DFT results

Within r2SCAN, BaAg2SbSi [I4mm] is found to have a density of 6.821 g/cm³, a mean distance to the nearest neighbour of 2.809 Å, a lattice constant a of 4.671 Å, a lattice constant c of 11.22 Å and a mean distance from the Sb site to its 5 nearest neighbours of 2.871 Å.